PBEsol run on SrCaNI in R-3m, #166 finished: elastic stiffness coefficient c33 = 92.12 GPa, elastic stiffness coefficient c44 = 27.33 GPa, VRH Poisson's ratio = 0.248, v_L (polycrystal) = 4.446 km s⁻¹, polycrystalline transverse sound velocity = 2.574 km s⁻¹, Debye temperature from elastic constants = 295.0 K
PBEsol run on MgLaAgSi2 in I-4m2, #119 finished: elastic stiffness coefficient c33 = 129.5 GPa, elastic stiffness coefficient c44 = 47.80 GPa, VRH Poisson's ratio = 0.270, v_L (polycrystal) = 5.170 km s⁻¹, polycrystalline transverse sound velocity = 2.904 km s⁻¹, Debye temperature from elastic constants = 355.7 K
PBEsol run on V3Au2 in I4/mmm, #139 finished: elastic stiffness coefficient c33 = 239.5 GPa, elastic stiffness coefficient c44 = 63.31 GPa, VRH Poisson's ratio = 0.365, v_L (polycrystal) = 4.670 km s⁻¹, polycrystalline transverse sound velocity = 2.156 km s⁻¹, Debye temperature from elastic constants = 296.4 K
PBEsol run on Ta4Nb in I4/m finished: elastic stiffness coefficient c33 = 284.6 GPa, elastic stiffness coefficient c44 = 66.33 GPa, VRH Poisson's ratio = 0.357, v_L (polycrystal) = 4.329 km s⁻¹, polycrystalline transverse sound velocity = 2.038 km s⁻¹, Debye temperature from elastic constants = 262.4 K
PBEsol run on V2W6CN7 in P3m1, #156 finished: elastic stiffness coefficient c33 = 821.5 GPa, elastic stiffness coefficient c44 = 176.0 GPa, VRH Poisson's ratio = 0.260
HSE06 run on IrCoCu2Al6 in P3m1, #156 finished: elastic stiffness coefficient c33 = 305.6 GPa, elastic stiffness coefficient c44 = 79.40 GPa, VRH Poisson's ratio = 0.241
r2SCAN run on Sr5Bi2O2 in P4/mmm, #123 finished: elastic stiffness coefficient c33 = 88.19 GPa, elastic stiffness coefficient c44 = 26.51 GPa, VRH Poisson's ratio = 0.257, v_L (polycrystal) = 3.805 km s⁻¹, polycrystalline transverse sound velocity = 2.177 km s⁻¹, Debye temperature from elastic constants = 234.2 K
PBEsol run on LiAgSO4 in I-4, #82 finished: elastic stiffness coefficient c33 = 58.50 GPa, elastic stiffness coefficient c44 = 13.45 GPa, VRH Poisson's ratio = 0.391, v_L (polycrystal) = 4.218 km s⁻¹, polycrystalline transverse sound velocity = 1.787 km s⁻¹, Debye temperature from elastic constants = 250.9 K
PBEsol run on Sc4SbTe3 in I4/mmm, #139 finished: elastic stiffness coefficient c33 = 164.5 GPa, elastic stiffness coefficient c44 = 18.91 GPa, VRH Poisson's ratio = 0.290, v_L (polycrystal) = 4.471 km s⁻¹, polycrystalline transverse sound velocity = 2.429 km s⁻¹, Debye temperature from elastic constants = 278.0 K
PBEsol run on Rb2LiRhBr6 in P-3m1, #164 finished: elastic stiffness coefficient c33 = 22.78 GPa, elastic stiffness coefficient c44 = 1.62 GPa, VRH Poisson's ratio = 0.318, v_L (polycrystal) = 2.059 km s⁻¹, polycrystalline transverse sound velocity = 1.063 km s⁻¹, Debye temperature from elastic constants = 115.0 K
PBEsol run on HfMoAs in P-62m, #189 finished: elastic stiffness coefficient c33 = 312.9 GPa, elastic stiffness coefficient c44 = 129.1 GPa, VRH Poisson's ratio = 0.272, v_L (polycrystal) = 5.418 km s⁻¹, polycrystalline transverse sound velocity = 3.033 km s⁻¹, Debye temperature from elastic constants = 395.1 K
HSE06 run on Ga2AlNAs2 in P3m1 finished: elastic stiffness coefficient c33 = 202.1 GPa, elastic stiffness coefficient c44 = 42.68 GPa, VRH Poisson's ratio = 0.317, Vickers hardness (empirical model) = 5.548 GPa
PBEsol run on Li2AgAsS4 in I-42m, #121 finished: elastic stiffness coefficient c33 = 45.33 GPa, elastic stiffness coefficient c44 = 14.68 GPa, VRH Poisson's ratio = 0.353, v_L (polycrystal) = 4.243 km s⁻¹, polycrystalline transverse sound velocity = 2.022 km s⁻¹, Debye temperature from elastic constants = 248.3 K
PBEsol run on KCaSbI6 in P312 finished: elastic stiffness coefficient c33 = 9.97 GPa, elastic stiffness coefficient c44 = 4.10 GPa, VRH Poisson's ratio = 0.341, v_L (polycrystal) = 1.960 km s⁻¹, polycrystalline transverse sound velocity = 0.964 km s⁻¹, Debye temperature from elastic constants = 91.02 K
PBEsol run on AgCu4Al2 in I4/mmm finished: elastic stiffness coefficient c33 = 171.1 GPa, elastic stiffness coefficient c44 = 97.04 GPa, VRH Poisson's ratio = 0.352
HSE06 run on WIr2Al in P4/mmm, #123 finished: elastic stiffness coefficient c33 = 493.7 GPa, elastic stiffness coefficient c44 = 212.8 GPa, VRH Poisson's ratio = 0.244, v_L (polycrystal) = 5.688 km s⁻¹, polycrystalline transverse sound velocity = 3.310 km s⁻¹, Debye temperature from elastic constants = 453.8 K
PBEsol run on CaNiSi3 in I4mm, #107 finished: elastic stiffness coefficient c33 = 189.6 GPa, elastic stiffness coefficient c44 = 70.10 GPa, VRH Poisson's ratio = 0.271, v_L (polycrystal) = 6.874 km s⁻¹, polycrystalline transverse sound velocity = 3.852 km s⁻¹, Debye temperature from elastic constants = 509.4 K
r2SCAN run on BaMgGe in P4/nmm finished: elastic stiffness coefficient c33 = 51.98 GPa, elastic stiffness coefficient c44 = 20.35 GPa, VRH Poisson's ratio = 0.214, v_L (polycrystal) = 3.903 km s⁻¹, polycrystalline transverse sound velocity = 2.354 km s⁻¹, Debye temperature from elastic constants = 252.9 K
PBEsol run on Mn8Co in I4/mmm, #139 (remark: not the ground state; doubtful) finished: elastic stiffness coefficient c33 = 423.9 GPa, elastic stiffness coefficient c44 = 195.0 GPa, VRH Poisson's ratio = 0.304, v_L (polycrystal) = 7.452 km s⁻¹, polycrystalline transverse sound velocity = 3.956 km s⁻¹, Debye temperature from elastic constants = 605.1 K
PBEsol run on Ag2MnSiS4 in I-42m, #121 finished: elastic stiffness coefficient c33 = 92.19 GPa, elastic stiffness coefficient c44 = 20.96 GPa, maximum zone-centre phonon frequency ω_max of the modelled cell = 483.1 cm⁻¹, maximum atom-resolved spin moment = 4.124 μB, VRH Poisson's ratio = 0.385, v_L (polycrystal) = 4.669 km s⁻¹
PBEsol run on Ir4Zn5 in I4/mmm, #139 finished: elastic stiffness coefficient c33 = 308.0 GPa, elastic stiffness coefficient c44 = 93.59 GPa, VRH Poisson's ratio = 0.340, v_L (polycrystal) = 4.515 km s⁻¹, polycrystalline transverse sound velocity = 2.225 km s⁻¹, Debye temperature from elastic constants = 311.6 K
PBEsol run on Mo3Ru5 in P-6m2 finished: elastic stiffness coefficient c33 = 584.3 GPa, elastic stiffness coefficient c44 = 140.1 GPa, VRH Poisson's ratio = 0.296, v_L (polycrystal) = 6.594 km s⁻¹, polycrystalline transverse sound velocity = 3.548 km s⁻¹, Debye temperature from elastic constants = 488.6 K
HSE06 run on Ru7Ir3 in P-6m2 finished: elastic stiffness coefficient c33 = 741.0 GPa, elastic stiffness coefficient c44 = 150.8 GPa, VRH Poisson's ratio = 0.276
PBEsol run on V2AlN in P6_3/mmc, #194 finished: elastic stiffness coefficient c33 = 357.6 GPa, elastic stiffness coefficient c44 = 152.8 GPa, VRH Poisson's ratio = 0.209, v_L (polycrystal) = 8.473 km s⁻¹, polycrystalline transverse sound velocity = 5.140 km s⁻¹, Debye temperature from elastic constants = 751.3 K